compound  space group  case  functional  volume per atom [Å³/atom]
Cu3Mg5  Cmmm, orthorhombic  -  HSE06  17.3
Ir2ZrSc  P4/mmm, tetragonal  -  PBEsol  16.8
AlGaIn3N5  R3m, rhombohedral  (10-10) plane strained biaxially by +3%  LDA  13.8
Zn3CdS4  R3m, rhombohedral  external pressure of 0.5 GPa  r²SCAN  20.8